First-principles data

GGA-PBEsol run on Ru₃Pt₂Ni(010) surface (Cm), 4.1 Å film finished: DOS near EF (about ±0.2 eV) = 1.727 states/eV per atom, spin polarisation in the vicinity of the Fermi level = -2.72 %, largest on-site spin moment = 0.650 Bohr magnetons
HSE12s run on La₆Rh₂CoPt (R3) finished: DOS near EF (about ±0.4 eV) = 0.597 states/eV per atom
HSE06 run on Y₂CuAl₃(010) surface (Cm), 11.1 Å film (remark: doubtful) finished: DOS near EF (about ±0.2 eV) = 0.494 states/eV per atom
GAM run on beta-B₃Si, Cr on the B site (site 2 of 4), 1 in 24 finished: total magnetic moment per cell = 3 Bohr magnetons, largest on-site spin moment = 2.807 Bohr magnetons
r²SCAN run on Co₃PdNi₂(101) surface (P4/mmm), 4.9 Å film (remark: doubtful: it includes the strain energy of another functional's geometry) finished: surface energy per unit area = 2.20 J/m2
LDA run on Al₃B₃N₅P (Cm), neutral Al antisite on the B site (next to 3 N), 36-atom cell (remark: doubtful: the cells may differ in a second way, such as a distortion that only some of them made, so their differences needn't come from the stated change) finished: computed largest gap near EF = 1.427 eV, computed highest occupied to lowest unoccupied eigenvalue gap = 1.427 eV
PET-OMAD-S+D3(BJ) (machine-learned potential) run on Li₂LaYTe₄ (P2/m), Zn on the Li site (site 2 of 2), 1 in 8 finished: substitution energy E_sub = 1.87 eV
r²SCAN run on MgZnSeTe (R3m), neutral Te vacancy, 28-atom cell, from the pure elements finished: energy of formation = 2.90 eV
GGA-PBEsol run on Sc₃RuGa₂Al₃ (P31m), Zn on the Ga site, 1 in 6 finished: DOS near EF (about ±0.4 eV) = 0.614 states/eV per atom
PBEsol+DMFT run on Ti5O (C2/c) finished: max. long-lived d moment (PM state) = 0.117 Bohr magnetons, largest instantaneous d-shell moment m_inst = 1.649 Bohr magnetons, quasi-particle mass in units of the bare band mass = 1.236
LDA run on HfNi₃Zn₂ (P3̄m1), Cd on the Zn site (next to 3 Hf, 8 Ni and 3 Zn), 1 in 12 (remark: doubtful: it includes the strain energy of another functional's geometry) finished: substitution energy E_sub = 0.83 eV
GGA-PBEsol run on gallium diiodide (GaI₂) (C2), Br on the I site (site 2 of 2), 1 in 16 finished: substitution energy E_sub = -0.37 eV
SevenNet-l3i5 (machine-learned potential) run on CrRu3 (P-6m2), (11-20) surface, 4.0 Å film finished: surface energy per unit area = 2.36 J/m2
HSE06 run on In3AlAs2Sb2 (Pmm2), neutral In-on-Sb antisite (next to 4 In), 32-atom cell finished: computed highest occupied to lowest unoccupied eigenvalue gap = 0.000 eV, largest on-site spin moment = 0.000 Bohr magnetons
GGA-PBEsol run on Sc₄RuIr₃ (I4/mmm) finished: DOS near EF (about ±0.4 eV) = 0.298 states/eV per atom
HSE06 run on hexagonal promethium oxide, neutral O vacancy (6-fold site), 30-atom cell, O-rich (remark: doubtful: it includes the strain energy of another functional's geometry) finished: energy of formation = 6.18 eV
HSE06 run on Ir7Co (Fm-3m) finished: DOS near EF (about ±0.4 eV) = 0.556 states/eV per atom, spin polarisation in the vicinity of the Fermi level = -8.02 %, largest on-site spin moment = 2.442 Bohr magnetons
r²SCAN run on TaPd₂(100) surface (Immm), 4.3 Å film finished: work function φ = 4.54 eV
MACE-MPA-0 (machine-learned potential) run on CaIrO₄ (P2₁/c) finished: enthalpy of formation = -1.60 eV/atom
GGA-PBEsol run on IrCo₅Al₂ (Amm2), neutral Al antisite on the Co site (site 1 of 3), 32-atom cell, from the pure elements (remark: doubtful: the cells may differ in a second way, such as a distortion that only some of them made, so their differences needn't come from the stated change) finished: energy of formation = -0.84 eV
HSE12 run on AuZn₂Ga(110) surface (P4/mmm), 7.4 Å film (remark: doubtful) finished: DOS near EF (about ±0.2 eV) = 0.226 states/eV per atom
MACE-MPA-0 (machine-learned potential) run on Hf₁₀Ga₆N (P3̄1m) finished: polycrystalline shear modulus in the Voigt-Reuss-Hill approximation = 76.62 GPa, Hill-averaged Young's modulus = 190.0 GPa, elastic constant C11 = 238.3 GPa, elastic constant C12 = 84.81 GPa, elastic constant C13 = 63.82 GPa, elastic constant C33 = 202.2 GPa
r²SCAN run on CdHg₃Te₄ (P4̄m2), Au on the Hg site (site 2 of 2), 1 in 12 finished: substitution energy E_sub = 0.66 eV
GGA-PBEsol run on bismuth selenobromide (BiSeBr), neutral Se vacancy in a sheet, 36-atom cell (remark: doubtful) finished: ionization energy = 5.50 eV